Simulation summary

Q: What does GGA-PBE give for the (110) surface of tetragonal Ti₂CN [#123] (film thickness 10.6 Å)?
A: The density of states within about 0.2 eV of the Fermi energy is 0.319 states/eV per atom.

Task: estimate the GGA-PBEsol result for the (101̄0) surface of hexagonal hafnium mononitride [#194] (film thickness 5.5 Å) (remark: doubtful).
Answer: density of states within about 0.2 eV of the Fermi energy 0.292 states/eV per atom